First-principles data

An O atom (bonded to 1 In, 1 Ga and 2 Zn; 3.98 Å from the defect) at interstitial H (charge -1; as H on metal; nearest metals Zn at 1.6 Å, In at 2.1 Å, Ga at 2.3 Å, Ga at 2.9 Å and Ga at 3.0 Å) in amorphous InGaZnO4 (cooled at 270 K/ps) was studied in r2SCAN (remark: such values missed their lab check; a learned potential made the glass; usually not the lowest form at this charge), where its ¹⁷O quadrupole coupling C_Q (eQV_zz/h) equals 1.85 MHz and its quadrupolar asymmetry equals 0.66.